Relaxed structures from a DFT study of these cases:
- tricarbonyl(cycloheptatriene)molybdenum adsorbed on a full inhibitor layer of butanal (bound by butanal → C4H7O* + ½ H2; 4.0 per nm²) on bare W(110)
- the reaction Mo(cht)(CO)3 → Mo(cht)(CO)2* + CO* (Mo(cht)(CO)3 = tricarbonyl(cycloheptatriene)molybdenum) at a full inhibitor layer of butanal (bound by butanal → C4H7O* + ½ H2; 4.0 per nm²) on bare W(110)
- the reaction [C4H7O]* + Mo(cht)(CO)3 → [C4H7O]Mo(cht)(CO)2* + CO (Mo(cht)(CO)3 = tricarbonyl(cycloheptatriene)molybdenum) at a full inhibitor layer of butanal (bound by butanal → C4H7O* + ½ H2; 4.0 per nm²) on bare W(110)
- the reaction Mo(cht)(CO)3 → C10H7MoO3* + H* (by C-H scission; Mo(cht)(CO)3 = tricarbonyl(cycloheptatriene)molybdenum) at a full inhibitor layer of butanal (bound by butanal → C4H7O* + ½ H2; 4.0 per nm²) on bare W(110)
- tricarbonyl(cycloheptatriene)molybdenum adsorbed on a full inhibitor layer of butanal (bound by butanal → C4H7O* + ½ H2; 4.0 per nm²), less one molecule per cell, on bare W(110)
- the reaction Mo(cht)(CO)3 → Mo(cht)(CO)2* + CO* (Mo(cht)(CO)3 = tricarbonyl(cycloheptatriene)molybdenum) at a full inhibitor layer of butanal (bound by butanal → C4H7O* + ½ H2; 4.0 per nm²), less one molecule per cell, on bare W(110)
- the reaction [C4H7O]* + Mo(cht)(CO)3 → [C4H7O]Mo(cht)(CO)2* + CO (Mo(cht)(CO)3 = tricarbonyl(cycloheptatriene)molybdenum) at a full inhibitor layer of butanal (bound by butanal → C4H7O* + ½ H2; 4.0 per nm²), less one molecule per cell, on bare W(110)
- the reaction Mo(cht)(CO)3 → C10H7MoO3* + H* (by C-H scission; Mo(cht)(CO)3 = tricarbonyl(cycloheptatriene)molybdenum) at a full inhibitor layer of butanal (bound by butanal → C4H7O* + ½ H2; 4.0 per nm²), less one molecule per cell, on bare W(110)

They can include metastable forms and reference structures, such as a clean host or a free molecule. Learned potentials proposed many of the starting structures, and made any amorphous part.

A slab (C30H43MoO8W84), relaxed in r2SCAN+rVV10 with the first 42 atoms held:
166
Lattice="12.9382 0 0 -5.9863 11.47 0 0 0 27.5" pbc="T T F"
W 3.862 0.273 6
W 11.586 0.819 6
W 6.373 1.365 6
W 1.159 1.912 6
W 8.883 2.458 6
W 3.669 3.004 6
W -1.545 3.55 6
W 6.179 4.096 6
W 0.965 4.643 6
W 8.69 5.189 6
W 3.476 5.735 6
W -1.738 6.281 6
W 5.986 6.827 6
W 0.772 7.374 6
W 8.497 7.92 6
W 3.283 8.466 6
W -1.931 9.012 6
W 5.793 9.558 6
W 0.579 10.104 6
W -4.635 10.651 6
W 3.09 11.197 6
W 0 0 8.235
W 7.724 0.546 8.235
W 2.51 1.092 8.235
W 10.235 1.639 8.235
W 5.021 2.185 8.235
W -0.193 2.731 8.235
W 7.531 3.277 8.235
W 2.317 3.823 8.235
W 10.042 4.37 8.235
W 4.828 4.916 8.235
W -0.386 5.462 8.235
W 7.338 6.008 8.235
W 2.124 6.554 8.235
W -3.09 7.101 8.235
W 4.635 7.647 8.235
W -0.579 8.193 8.235
W 7.145 8.739 8.235
W 1.931 9.285 8.235
W -3.283 9.832 8.235
W 4.441 10.378 8.235
W -0.772 10.924 8.235
W 6.363 1.336 10.423
W 1.167 1.937 10.43
W -1.555 3.559 10.449
W 8.687 5.2 10.417
W 3.861 0.272 10.461
W 11.592 0.826 10.488
W 8.877 2.437 10.469
W 3.646 3.003 10.453
W 6.18 4.085 10.462
W 0.954 4.654 10.491
W 3.476 5.727 10.466
W -1.714 6.291 10.476
W 5.982 6.843 10.466
W 0.78 7.381 10.505
W 8.49 7.923 10.484
W 3.295 8.48 10.478
W -1.932 9.016 10.513
W 5.797 9.553 10.459
W 0.578 10.099 10.496
W -4.642 10.661 10.48
W 3.082 11.197 10.49
W 2.495 1.069 12.629
W 10.277 1.642 12.634
W 7.489 3.259 12.553
W 10.022 4.367 12.597
W 4.867 4.93 12.589
W -3.133 6.966 12.629
W 6.934 11.461 12.594
W 5.063 2.19 12.691
W -0.098 2.739 12.739
W 2.357 3.794 12.745
W -0.437 5.378 12.681
W 7.312 5.955 12.721
W 2.179 6.603 12.69
W 4.627 7.594 12.666
W 7.112 8.76 12.698
W 1.915 9.295 12.712
W -3.306 9.752 12.746
W -0.744 10.992 12.74
W 7.725 0.615 12.792
W -0.622 8.153 12.823
W 4.426 10.454 12.751
C -2.454 8.278 14.206
C 0.286 9.775 14.185
C -2.634 11.282 14.177
O 10.313 3.226 14.262
O 5.866 8.141 14.339
C 4.219 3.587 14.405
O -0.231 6.597 14.382
C 9.577 0.344 14.53
C -1.285 3.67 14.5
O 2.865 3.599 14.638
H 4.683 4.593 14.645
C 7.041 7.417 14.566
O 8.214 0.612 14.683
O 2.618 0.805 14.651
O -2.95 7.151 14.673
O 1.525 9.666 14.673
H 10.153 1.213 14.883
C 4.997 2.447 14.87
C 0.983 6.988 14.859
C 4.22 10.547 14.946
C -0.381 2.605 14.951
C 6.977 6.008 14.953
H -1.266 4.595 15.085
H 1.986 5.128 15.11
C 2.066 6.197 15.121
H 7.792 8.021 15.083
H 12.002 1.702 15.19
H 6.892 3.375 15.209
Mo -1.57 9.855 15.15
H 4.325 1.708 15.292
H 5.96 5.773 15.263
H 0.989 7.982 15.26
H 3.493 9.826 15.304
H 6.143 11.355 15.561
C 6.213 2.679 15.723
H 4.12 6.393 15.723
H 6.774 1.75 15.812
H 8.962 5.897 15.796
H 3.18 7.848 15.923
H 5.886 9.675 15.948
C 5.386 10.643 15.915
H 0.905 3.975 15.987
C 7.953 5.585 16.045
C 3.136 6.759 16.022
H 1.409 2.313 16.11
C 0.53 2.959 16.107
H 7.99 4.5 16.119
H -4.251 8.886 16.545
H -3.864 11.2 16.604
H -0.577 7.231 16.806
H 0.876 9.099 16.874
C -3.274 9.199 16.892
C -3.047 10.557 16.912
H 4.133 0.834 17.044
H 5.284 4.148 17.038
C 5.856 3.218 17.107
C -1.017 8.188 17.056
C -0.177 9.278 17.066
C -0.518 10.659 17.136
C -1.805 11.224 17.085
H 0.315 11.353 17.114
H 10.399 0.523 17.322
H -2.849 7.177 17.349
C 4.911 11.021 17.318
C -0.213 2.864 17.439
H -1.106 3.497 17.439
C 7.541 6.173 17.398
H 7.578 7.265 17.388
C 2.873 6.36 17.476
H -0.538 1.841 17.638
H 2.829 5.273 17.575
C -2.428 8.156 17.564
H 5.235 2.502 17.652
H 6.743 3.41 17.713
H 6.52 5.891 17.66
H 4.192 10.281 17.682
H 1.919 6.764 17.826
H 5.74 11.06 18.029
H 3.662 6.732 18.134
H 8.197 5.824 18.201
H 0.425 3.182 18.267
H -2.452 8.289 18.654

A slab (C20H35O5W84), relaxed in r2SCAN+rVV10 with the first 42 atoms held:
144
Lattice="12.9382 0 0 -5.9863 11.47 0 0 0 25" pbc="T T F"
W 3.862 0.273 6
W 11.586 0.819 6
W 6.373 1.365 6
W 1.159 1.912 6
W 8.883 2.458 6
W 3.669 3.004 6
W -1.545 3.55 6
W 6.179 4.096 6
W 0.965 4.643 6
W 8.69 5.189 6
W 3.476 5.735 6
W -1.738 6.281 6
W 5.986 6.827 6
W 0.772 7.374 6
W 8.497 7.92 6
W 3.283 8.466 6
W -1.931 9.012 6
W 5.793 9.558 6
W 0.579 10.104 6
W -4.635 10.651 6
W 3.09 11.197 6
W 0 0 8.235
W 7.724 0.546 8.235
W 2.51 1.092 8.235
W 10.235 1.639 8.235
W 5.021 2.185 8.235
W -0.193 2.731 8.235
W 7.531 3.277 8.235
W 2.317 3.823 8.235
W 10.042 4.37 8.235
W 4.828 4.916 8.235
W -0.386 5.462 8.235
W 7.338 6.008 8.235
W 2.124 6.554 8.235
W -3.09 7.101 8.235
W 4.635 7.647 8.235
W -0.579 8.193 8.235
W 7.145 8.739 8.235
W 1.931 9.285 8.235
W -3.283 9.832 8.235
W 4.441 10.378 8.235
W -0.772 10.924 8.235
W 6.37 1.35 10.419
W 8.694 5.189 10.424
W -1.945 9.029 10.436
W 3.876 0.282 10.475
W 11.591 0.83 10.504
W 1.181 1.929 10.456
W 8.882 2.435 10.486
W 3.659 3.015 10.453
W -1.545 3.563 10.481
W 6.191 4.08 10.475
W 0.953 4.665 10.514
W 3.482 5.712 10.453
W -1.732 6.29 10.487
W 5.98 6.839 10.468
W 0.759 7.379 10.48
W 8.489 7.906 10.48
W 3.278 8.476 10.507
W 5.797 9.558 10.477
W 0.584 10.111 10.488
W -4.658 10.646 10.47
W 3.093 11.195 10.477
W 2.508 1.051 12.566
W 7.495 3.246 12.569
W 10.023 4.412 12.618
W 4.87 4.903 12.59
W -3.103 7.103 12.572
W -3.292 9.834 12.604
W -0.798 10.901 12.607
W 12.913 0.012 12.656
W 10.186 1.616 12.664
W 5.028 2.153 12.732
W -0.101 2.76 12.723
W -0.425 5.441 12.734
W 7.358 5.963 12.729
W 2.229 6.542 12.731
W 4.667 7.564 12.671
W -0.655 8.221 12.665
W 7.132 8.775 12.716
W 1.899 9.205 12.656
W 7.674 0.526 12.766
W 2.357 3.797 12.801
W 4.409 10.432 12.755
O 10.351 3.169 14.254
O -0.21 7.033 14.287
O 5.89 8.121 14.343
C 4.202 3.591 14.449
C 1.127 7.526 14.485
C 9.328 0.206 14.563
C -1.236 3.469 14.575
C 7.1 7.46 14.568
O 7.935 0.306 14.683
O 2.849 3.678 14.701
H 4.72 4.578 14.667
C -0.439 2.299 14.922
C 4.947 2.428 14.925
C 7.158 6.044 14.94
C 2.035 6.462 14.924
C 3.918 10.355 14.904
H 9.812 1.063 15.048
H 11.871 1.426 15.102
H 6.863 3.382 15.149
H 7.803 8.118 15.1
H 1.129 8.463 15.062
H -1.142 4.359 15.207
H 3.085 9.7 15.192
H 1.481 5.588 15.265
H 4.287 1.711 15.417
H 6.221 5.715 15.386
H 9.262 6.146 15.38
H 3.696 7.694 15.54
C 6.213 2.689 15.715
H 5.811 10.977 15.75
H 6.777 1.763 15.807
H 8.521 4.637 15.837
C 8.353 5.718 15.829
H 1.398 1.741 15.901
H 3.859 5.999 15.926
C 3.138 6.823 15.894
C 0.585 2.462 16.025
H 1.057 3.443 15.959
C 4.955 10.348 16.023
H 5.359 9.341 16.126
H 5.383 4.216 17.04
C 5.931 3.271 17.099
H 9.97 0.358 17.301
C 8.189 6.241 17.255
C 2.609 7.075 17.306
H 8.103 7.33 17.272
H 1.893 7.901 17.319
C -0.068 2.288 17.395
C 4.358 10.802 17.354
H -0.488 1.286 17.508
H -0.882 3.004 17.535
H 3.52 10.16 17.636
H 5.319 2.577 17.68
H 6.856 3.448 17.652
H 7.29 5.831 17.721
H 2.099 6.189 17.692
H 9.045 5.966 17.875
H 3.422 7.325 17.992
H 0.657 2.442 18.197
H 5.099 10.757 18.156

A slab (C30H43MoO8W84), relaxed in r2SCAN+rVV10 with the first 42 atoms held:
166
Lattice="12.9382 0 0 -5.9863 11.47 0 0 0 27.5" pbc="T T F"
W 3.862 0.273 6
W 11.586 0.819 6
W 6.373 1.365 6
W 1.159 1.912 6
W 8.883 2.458 6
W 3.669 3.004 6
W -1.545 3.55 6
W 6.179 4.096 6
W 0.965 4.643 6
W 8.69 5.189 6
W 3.476 5.735 6
W -1.738 6.281 6
W 5.986 6.827 6
W 0.772 7.374 6
W 8.497 7.92 6
W 3.283 8.466 6
W -1.931 9.012 6
W 5.793 9.558 6
W 0.579 10.104 6
W -4.635 10.651 6
W 3.09 11.197 6
W 0 0 8.235
W 7.724 0.546 8.235
W 2.51 1.092 8.235
W 10.235 1.639 8.235
W 5.021 2.185 8.235
W -0.193 2.731 8.235
W 7.531 3.277 8.235
W 2.317 3.823 8.235
W 10.042 4.37 8.235
W 4.828 4.916 8.235
W -0.386 5.462 8.235
W 7.338 6.008 8.235
W 2.124 6.554 8.235
W -3.09 7.101 8.235
W 4.635 7.647 8.235
W -0.579 8.193 8.235
W 7.145 8.739 8.235
W 1.931 9.285 8.235
W -3.283 9.832 8.235
W 4.441 10.378 8.235
W -0.772 10.924 8.235
W 6.376 1.354 10.406
W 8.698 5.189 10.419
W 0.76 7.377 10.444
W 3.086 11.204 10.449
W 3.854 0.254 10.487
W 11.6 0.819 10.482
W 1.166 1.896 10.459
W 8.876 2.466 10.476
W 3.662 3.012 10.486
W -1.547 3.552 10.451
W 6.184 4.086 10.484
W 0.953 4.643 10.464
W 3.488 5.722 10.478
W -1.752 6.281 10.485
W 5.968 6.818 10.501
W 8.503 7.924 10.52
W 3.275 8.471 10.469
W -1.954 9.011 10.463
W 5.799 9.537 10.48
W 0.569 10.113 10.472
W -4.645 10.649 10.499
W 10.245 1.637 12.556
W 4.999 2.15 12.622
W 7.532 3.265 12.574
W 2.262 3.83 12.609
W -0.392 5.417 12.564
W 7.313 5.948 12.622
W -3.085 7.055 12.645
W 1.942 9.284 12.572
W -0.778 10.908 12.581
W 6.952 11.451 12.63
W 2.512 1.077 12.693
W 2.13 6.588 12.718
W 4.593 7.651 12.662
W -0.556 8.136 12.729
W 7.077 8.757 12.733
W 4.394 10.409 12.739
W 7.677 0.534 12.762
W -0.182 2.702 12.794
W 10.024 4.347 12.779
W 4.807 4.883 12.813
W -3.324 9.815 12.836
H -1.621 9.696 13.721
O 3.437 4.265 14.333
O 5.921 8.007 14.339
C 9.473 0.457 14.425
C 3.863 1.847 14.536
C -1.155 4.229 14.464
C 1.226 7.98 14.463
H 10.022 1.438 14.621
H 2.726 1.815 14.638
C 4.324 3.227 14.578
C 6.315 5.608 14.637
C 6.813 6.976 14.621
H -2.223 7.465 14.601
O 8.12 0.615 14.675
O 10.415 4.365 14.705
H -0.613 5.192 14.709
O -0.127 7.992 14.669
H 1.692 8.986 14.7
H 5.215 5.659 14.821
C 2.011 6.836 14.923
C -3.628 9.079 14.942
C 4.208 10.752 14.928
C -0.469 3.026 14.966
H 12.123 0.195 15.217
H 7.078 3.629 15.155
H 1.344 6.056 15.301
H 7.558 7.276 15.342
C -3.053 7.789 15.272
H -1.21 2.344 15.386
H 5.006 3.466 15.382
H 3.521 10.065 15.427
H 1.44 3.869 15.539
H 3.8 7.876 15.53
H -1.654 11.432 15.452
C 4.512 1.024 15.635
H 5.597 1.163 15.589
C 7.05 4.65 15.577
H 8.098 4.959 15.615
H -4.623 10.816 15.641
C 5.446 10.998 15.764
C 3.143 7.083 15.9
C -4.319 9.815 15.929
H 5.974 10.05 15.884
C 0.661 3.226 15.961
H 3.75 6.175 15.96
H 1.137 2.254 16.134
H -2.455 6.129 16.392
C -3.111 6.994 16.418
O 0.544 10.139 16.539
C -0.517 9.693 16.687
H 10.554 1.067 17.03
C 3.983 1.424 17.012
H 5.565 3.962 17.044
C 6.461 4.581 16.994
C 11.116 0.134 17.131
H 3.902 2.51 17.104
H 7.838 6.491 17.1
H 2.988 1.009 17.189
H -0.241 4.809 17.153
Mo -2.301 9.061 17.177
C 0.178 3.808 17.288
C 2.64 7.433 17.3
H 2.073 8.365 17.294
C -4.647 9.477 17.29
H 6.173 5.57 17.355
C 8.752 6.953 17.474
H 12.027 0.355 17.694
H -0.6 3.182 17.732
H 7.184 4.158 17.694
H 1.983 6.65 17.688
H 4.521 10.918 17.724
H 4.64 1.073 17.806
H -5.007 10.327 17.862
H 0.996 3.892 18.008
H 3.474 7.549 17.997
C 8.477 8.32 18.024
H 9.104 6.313 18.285
C -1.286 7.828 18.29
C -2.192 10.291 18.719
O -0.7 7.055 18.921
H 8.226 8.382 19.077
O -2.158 10.922 19.683

A slab (C30H43MoO8W84), relaxed in r2SCAN+rVV10 with the first 42 atoms held:
166
Lattice="12.9382 0 0 -5.9863 11.47 0 0 0 27.5" pbc="T T F"
W 3.862 0.273 6
W 11.586 0.819 6
W 6.373 1.365 6
W 1.159 1.912 6
W 8.883 2.458 6
W 3.669 3.004 6
W -1.545 3.55 6
W 6.179 4.096 6
W 0.965 4.643 6
W 8.69 5.189 6
W 3.476 5.735 6
W -1.738 6.281 6
W 5.986 6.827 6
W 0.772 7.374 6
W 8.497 7.92 6
W 3.283 8.466 6
W -1.931 9.012 6
W 5.793 9.558 6
W 0.579 10.104 6
W -4.635 10.651 6
W 3.09 11.197 6
W 0 0 8.235
W 7.724 0.546 8.235
W 2.51 1.092 8.235
W 10.235 1.639 8.235
W 5.021 2.185 8.235
W -0.193 2.731 8.235
W 7.531 3.277 8.235
W 2.317 3.823 8.235
W 10.042 4.37 8.235
W 4.828 4.916 8.235
W -0.386 5.462 8.235
W 7.338 6.008 8.235
W 2.124 6.554 8.235
W -3.09 7.101 8.235
W 4.635 7.647 8.235
W -0.579 8.193 8.235
W 7.145 8.739 8.235
W 1.931 9.285 8.235
W -3.283 9.832 8.235
W 4.441 10.378 8.235
W -0.772 10.924 8.235
W 6.377 1.348 10.407
W 8.702 5.186 10.417
W 0.752 7.38 10.448
W -1.956 9.026 10.448
W 3.853 0.256 10.481
W 11.599 0.824 10.487
W 1.167 1.907 10.46
W 8.885 2.464 10.48
W 3.66 3.014 10.478
W -1.54 3.562 10.465
W 6.193 4.089 10.476
W 0.946 4.652 10.494
W 3.5 5.714 10.461
W -1.752 6.262 10.497
W 5.969 6.819 10.492
W 8.498 7.922 10.509
W 3.265 8.478 10.48
W 5.798 9.541 10.477
W 0.581 10.122 10.475
W -4.649 10.653 10.499
W 3.086 11.199 10.459
W 10.246 1.634 12.568
W 5.011 2.164 12.581
W 7.541 3.261 12.565
W 2.282 3.805 12.621
W 7.306 5.951 12.624
W -3.131 7.052 12.61
W 4.601 7.638 12.644
W -0.609 8.2 12.59
W 1.907 9.236 12.628
W -0.792 10.888 12.62
W 6.946 11.456 12.621
W 7.68 0.529 12.746
W 2.516 1.071 12.682
W -0.393 5.466 12.667
W 2.207 6.585 12.693
W 7.075 8.751 12.748
W 4.39 10.403 12.736
W -0.187 2.748 12.805
W 10.036 4.354 12.805
W 4.812 4.868 12.809
W -3.341 9.812 12.82
H -1.565 9.593 13.725
O -0.183 7.093 14.291
O 5.872 8.046 14.346
C 9.421 0.417 14.428
O 3.481 4.159 14.359
C 1.156 7.567 14.435
C 3.94 1.753 14.516
H 2.804 1.711 14.638
C 4.375 3.132 14.601
C -1.184 4.119 14.57
C 6.3 5.646 14.619
C 6.775 7.024 14.611
H -2.239 7.484 14.649
O 8.061 0.574 14.669
H 9.964 1.378 14.672
O 10.361 4.246 14.73
H 5.19 5.685 14.768
H 5.264 0.036 14.866
C 2.095 6.565 14.914
H 1.21 8.552 14.924
C -3.671 9.088 14.921
C 4.116 10.677 14.914
C -0.547 2.849 14.979
H -0.675 5.012 14.97
H 1.597 5.639 15.199
H 7.044 3.703 15.255
H 7.511 7.318 15.345
C -3.066 7.816 15.304
H 12.012 0.08 15.377
C 4.634 0.755 15.439
H 11.63 2.168 15.357
H 5.076 3.382 15.379
H 3.377 10.002 15.356
H 1.391 3.585 15.603
C 6.985 4.735 15.634
H -4.699 10.824 15.563
H 8.03 5.047 15.718
H 3.548 7.954 15.685
C 5.294 10.875 15.848
H 3.862 0.13 15.89
H 3.946 6.269 15.935
C 3.118 6.981 15.943
C -4.381 9.836 15.884
C 0.591 2.943 15.985
H 5.804 9.918 15.971
H 1.037 1.946 16.087
H 6.368 1.887 16.091
H -2.505 6.158 16.443
C -3.166 7.019 16.44
C 5.524 1.346 16.521
O 0.614 9.768 16.527
C -0.512 9.498 16.651
H 5.319 4.267 16.977
C 6.298 4.748 17.004
H 5.946 0.556 17.135
H 10.343 0.92 17.101
H 7.775 6.58 17.147
Mo -2.369 9.156 17.137
H 4.955 2.011 17.173
C 4.87 11.43 17.207
H -0.261 4.467 17.285
H 6.118 5.769 17.348
C -4.701 9.547 17.259
C 0.129 3.447 17.351
C 2.527 7.004 17.353
H 1.695 7.706 17.424
C 8.701 7.029 17.501
H 2.155 6.014 17.629
H 4.179 10.744 17.703
H -0.668 2.815 17.751
H 6.899 4.232 17.755
H -5.064 10.414 17.804
H 11.715 0.112 17.868
C 8.452 8.415 18.023
H 0.95 3.453 18.072
H 3.279 7.298 18.089
H 9.043 6.402 18.327
C -2.176 10.725 18.321
C -1.574 8.06 18.547
O 3.905 0.149 19.044
H 8.216 8.504 19.077
O -1.135 7.373 19.364

A slab (C20H35O5W84), relaxed in r2SCAN+rVV10 with the first 42 atoms held:
144
Lattice="12.9382 0 0 -5.9863 11.47 0 0 0 25" pbc="T T F"
W 3.862 0.273 6
W 11.586 0.819 6
W 6.373 1.365 6
W 1.159 1.912 6
W 8.883 2.458 6
W 3.669 3.004 6
W -1.545 3.55 6
W 6.179 4.096 6
W 0.965 4.643 6
W 8.69 5.189 6
W 3.476 5.735 6
W -1.738 6.281 6
W 5.986 6.827 6
W 0.772 7.374 6
W 8.497 7.92 6
W 3.283 8.466 6
W -1.931 9.012 6
W 5.793 9.558 6
W 0.579 10.104 6
W -4.635 10.651 6
W 3.09 11.197 6
W 0 0 8.235
W 7.724 0.546 8.235
W 2.51 1.092 8.235
W 10.235 1.639 8.235
W 5.021 2.185 8.235
W -0.193 2.731 8.235
W 7.531 3.277 8.235
W 2.317 3.823 8.235
W 10.042 4.37 8.235
W 4.828 4.916 8.235
W -0.386 5.462 8.235
W 7.338 6.008 8.235
W 2.124 6.554 8.235
W -3.09 7.101 8.235
W 4.635 7.647 8.235
W -0.579 8.193 8.235
W 7.145 8.739 8.235
W 1.931 9.285 8.235
W -3.283 9.832 8.235
W 4.441 10.378 8.235
W -0.772 10.924 8.235
W 6.374 1.366 10.407
W 8.695 5.194 10.409
W 3.869 0.272 10.47
W 11.591 0.838 10.509
W 1.182 1.905 10.455
W 8.892 2.464 10.483
W 3.667 3.023 10.483
W -1.556 3.555 10.48
W 6.177 4.096 10.477
W 0.934 4.631 10.47
W 3.475 5.748 10.5
W -1.745 6.275 10.473
W 5.978 6.827 10.485
W 0.782 7.382 10.486
W 8.499 7.906 10.471
W 3.28 8.504 10.527
W -1.931 9.003 10.461
W 5.81 9.537 10.473
W 0.581 10.116 10.48
W -4.64 10.643 10.478
W 3.079 11.21 10.489
W 7.679 0.595 12.634
W 5.053 2.147 12.634
W 7.516 3.251 12.58
W 9.985 4.411 12.625
W 7.335 5.963 12.613
W 2.063 6.544 12.614
W -3.086 7.109 12.619
W -0.599 8.199 12.617
W -3.311 9.803 12.634
W -0.802 10.887 12.597
W -5.948 11.441 12.634
W 2.546 1.071 12.651
W 10.22 1.652 12.713
W 2.332 3.839 12.658
W -0.397 5.452 12.67
W 4.626 7.648 12.694
W 7.109 8.719 12.727
W 4.547 10.488 12.719
W -0.062 2.723 12.765
W 4.83 4.918 12.775
W 1.87 9.357 12.769
O 2.84 7.84 14.098
O 10.452 3.336 14.304
O 2.207 10.936 14.304
C -1.143 3.845 14.41
O 3.589 4.094 14.386
O 6.001 8.058 14.4
C 3.543 11.437 14.505
H 2.78 1.594 14.629
C 3.921 1.65 14.552
C 6.918 7.037 14.627
C 4.408 3.007 14.682
C 6.44 5.658 14.666
H -1.115 4.849 14.889
H 5.347 5.652 14.876
C 4.484 10.395 14.915
C -0.195 2.871 14.969
H -1.359 11.115 15.011
H 9.522 0.92 15.053
H 12.274 0.09 15.191
H 7.155 3.697 15.272
H 7.696 7.329 15.333
H 3.985 9.526 15.339
H -0.721 2.01 15.381
C 2.736 7.379 15.403
C 4.559 0.638 15.497
H 5.112 3.226 15.48
H 1.239 4.353 15.574
C 7.205 4.744 15.616
H 8.266 5.007 15.571
H 3.451 6.592 15.617
H 5.588 0.951 15.705
C 5.698 10.799 15.727
H 6.35 9.928 15.811
H 1.167 8.635 15.932
C 0.815 3.417 15.957
H 1.656 2.723 16.053
C 1.844 7.85 16.265
H 2.755 0.115 16.574
C 3.765 0.473 16.79
H 10.742 0.767 17.07
H 5.637 4.586 17.121
C 6.696 4.85 17.053
C 5.35 11.321 17.121
H 3.681 1.429 17.315
C 0.181 3.641 17.33
H -0.644 4.356 17.267
H 2.731 5.438 17.44
H 6.801 5.874 17.42
H -1.742 11.227 17.46
H 12.24 0.071 17.695
H -0.225 2.707 17.726
H 7.252 4.192 17.723
C 1.703 7.34 17.662
H 4.769 10.578 17.673
H 0.7 6.907 17.772
H 3.757 6.747 18.033
H 0.906 4.026 18.051
C 2.752 6.32 18.084
H 1.721 8.194 18.349
H 2.578 5.99 19.108

A slab (C30H43MoO8W84), relaxed in r2SCAN+rVV10 with the first 42 atoms held:
166
Lattice="12.9382 0 0 -5.9863 11.47 0 0 0 27.5" pbc="T T F"
W 3.862 0.273 6
W 11.586 0.819 6
W 6.373 1.365 6
W 1.159 1.912 6
W 8.883 2.458 6
W 3.669 3.004 6
W -1.545 3.55 6
W 6.179 4.096 6
W 0.965 4.643 6
W 8.69 5.189 6
W 3.476 5.735 6
W -1.738 6.281 6
W 5.986 6.827 6
W 0.772 7.374 6
W 8.497 7.92 6
W 3.283 8.466 6
W -1.931 9.012 6
W 5.793 9.558 6
W 0.579 10.104 6
W -4.635 10.651 6
W 3.09 11.197 6
W 0 0 8.235
W 7.724 0.546 8.235
W 2.51 1.092 8.235
W 10.235 1.639 8.235
W 5.021 2.185 8.235
W -0.193 2.731 8.235
W 7.531 3.277 8.235
W 2.317 3.823 8.235
W 10.042 4.37 8.235
W 4.828 4.916 8.235
W -0.386 5.462 8.235
W 7.338 6.008 8.235
W 2.124 6.554 8.235
W -3.09 7.101 8.235
W 4.635 7.647 8.235
W -0.579 8.193 8.235
W 7.145 8.739 8.235
W 1.931 9.285 8.235
W -3.283 9.832 8.235
W 4.441 10.378 8.235
W -0.772 10.924 8.235
W 6.36 1.354 10.411
W 8.696 5.212 10.406
W -1.9 8.994 10.447
W 3.847 0.27 10.465
W 11.578 0.832 10.487
W 1.169 1.886 10.47
W 8.87 2.45 10.472
W 3.659 3.003 10.492
W -1.548 3.567 10.469
W 6.173 4.089 10.466
W 0.964 4.628 10.46
W 3.485 5.727 10.477
W -1.715 6.286 10.49
W 5.972 6.832 10.489
W 0.792 7.363 10.487
W 8.495 7.932 10.471
W 3.299 8.479 10.467
W 5.804 9.553 10.485
W 0.603 10.108 10.489
W -4.663 10.649 10.496
W 3.096 11.203 10.468
W 7.479 3.26 12.526
W 10.207 1.644 12.628
W 2.255 3.75 12.62
W 9.969 4.358 12.595
W 7.278 5.997 12.609
W 4.622 7.646 12.632
W -3.193 9.733 12.632
W -0.742 10.999 12.64
W 4.973 2.142 12.672
W -0.142 2.75 12.741
W 2.102 6.537 12.653
W -3.134 7.015 12.659
W 1.932 9.314 12.658
W 6.934 11.412 12.696
W 7.703 0.598 12.783
W 2.5 1.086 12.77
W 4.822 4.908 12.783
W -0.445 5.425 12.771
W -0.557 8.208 12.779
W 7.076 8.757 12.837
W 4.422 10.471 12.755
C -1.443 6.791 13.968
C -4.63 10.173 14.138
C -1.681 9.633 14.161
O 10.295 3.24 14.277
O 3.438 4.31 14.285
O 1.226 0.11 14.351
O 5.782 8.067 14.416
O 0.969 8.816 14.399
C 9.336 0.39 14.52
C -1.303 3.669 14.524
C 4.456 3.426 14.581
C 6.381 5.7 14.626
C 6.757 7.113 14.611
C 1.963 7.876 14.607
O -0.82 10.534 14.602
O 7.949 0.567 14.7
O -2.566 6.885 14.743
C 4.204 2.006 14.786
H 9.875 1.245 14.946
C -0.407 2.571 14.914
H 5.299 5.683 14.872
C 3.883 10.536 14.906
H 3.131 1.832 14.999
C 1.67 6.515 14.961
H 2.829 8.293 15.116
H 11.98 1.684 15.229
H 7.324 3.811 15.179
H -1.281 4.561 15.157
H 0.619 6.349 15.182
H 5.128 3.843 15.32
Mo -3.37 8.864 15.281
H 3.022 9.967 15.257
H 7.48 7.412 15.359
H 8.272 5.239 15.482
H 1.17 3.845 15.584
C 7.252 4.847 15.551
H 5.847 11.026 15.669
H 6.081 2.036 15.811
H 1.425 2.147 15.919
C 0.666 2.934 15.915
H 3.591 6.36 15.927
H 5.304 0.515 15.975
C 5.099 1.578 15.963
C 4.93 10.531 16.006
H 3.47 0.003 16.13
C 2.553 6.061 16.119
H 2.565 4.98 16.23
H 5.195 9.488 16.182
H 6.986 9.482 16.643
C -2.855 10.575 16.609
H -0.83 9.896 16.673
C 8.022 9.357 16.916
C -1.85 9.637 16.93
H 1.24 0.001 16.959
C 6.792 4.825 17.012
H 10.183 0.75 17.175
H 5.967 4.133 17.166
H -1.141 7.684 17.234
C -2.04 8.291 17.24
C 4.504 2.035 17.298
C 0.122 3.111 17.332
H 4.223 3.092 17.277
H 6.439 5.808 17.329
H 7.606 7.309 17.347
C 8.387 8.057 17.296
C -4.179 10.612 17.317
C 4.438 11.162 17.308
H -0.631 3.903 17.373
C 2.07 6.69 17.427
C -3.255 7.566 17.405
H 2.047 7.781 17.366
H 3.598 1.478 17.547
H -3.149 6.495 17.54
H -0.351 2.19 17.685
H 7.602 4.519 17.678
H 1.058 6.349 17.664
H 3.533 10.662 17.664
H 0.92 3.371 18.032
H 5.215 1.89 18.115
H 5.196 11.089 18.093
H 2.718 6.41 18.262
H -4.073 10.702 18.406
